First-principles data

Calculations on C_O–Y_Zr in monoclinic ZrO₂ (charge +2, spin 1/2, on the O site with 3 Zr at a mean 2.09 Å, about C1 symmetry, nucleus: Zr with 6 O at 2.04 to 2.32 Å and 1 C at 2.54 Å, 2.54 Å from the atom with the most spin) with DD-PBE0 on HSE06 geometries (remark: the sign means little, as η is near 1) yield a CQ(⁹¹Zr) of 40.3 MHz.
Calculations on Al_Hf–F_O in HfZrO₄ (Pc) (polar orthorhombic phase, Hf and Zr in alternate (001) planes, charge -1, spin 1/2, on the O site with 2 Hf and 1 Zr at a mean 2.11 Å, about C1 symmetry, nucleus: Zr with 7 O at 2.07 to 2.26 Å, 3.52 Å from the atom with the most spin) with PBEsol on HSE06 geometries (remark: not checked against measurements) yield a CQ(⁹¹Zr) of -29.9 MHz.